Ga3AgMg6(10-2) (#11) / r²SCAN / E_vac − EF 3.99 eV